Calculated properties

Compound  System  Method  Remark  Result
otherwise adsorbate-free GaN(101̄0) slab with an applied in-plane strain of −1.5%  reaction CH3* + H* → CH4(g) (recombinative desorption) at two bonded surface atoms (Ga-CH3 and N-H), surface supercell of 1.28 nm²  rev-vdW-DF2//r2SCAN+rVV10  r2SCAN+rVV10 missed its lab check on barriers  activation barrier 2.37 eV; reverse barrier (from the adsorbed products) 1.03 eV
SiO₂(101) (α-cristobalite, single SiOH: 4.9 nm⁻²)  Si atom (in C3H9O4Si; bonded to 2 O and C, and to O of the surface) of the adsorbed product of the step O-SiMe2(OMe)* + O3 → O-SiMe(OMe)(OOOMe)* (earlier: SiMe2(OMe)2 binds at O-H and loses OMe as MeOH), coverage = 0.61/nm2  HSE06 ΔSCF on r2SCAN+rVV10 geometries  not checked against measurements; the product may have lower forms  core-level Si 2p3/2 binding-energy shift (relative to Si bonded to 2 O and 2 C in gaseous SiMe2(OMe)2) 1.35 eV